First-principles data

amorphous HfO2 with 6.7 OH per nm², reaction O-[C6H15Si]* + Hf(NMe2)4 → O-Hf(NMe2)3* + [C6H15Si]NMe2 (Hf(NMe2)4 = tetrakis(dimethylamido)hafnium) at a full inhibitor layer of butyl(dimethylamino)dimethylsilane (bound by SiMe2(nBu)(NMe2) + H* → SiC6H15* + C2H7N; 2.5 per nm²), less one molecule per cell,, 1.19 nm² cell, gas at 10 Pa
functional: transition-state theory on ωB97M-V//r²SCAN+rVV10
remark: not checked against measurements; from a constrained structure, not a true saddle; one patch of a glass that a learned potential made; with estimated vibrations
log k (base 10, k in s⁻¹) for the surface reaction from the adsorbed state at 250 °C: -4.6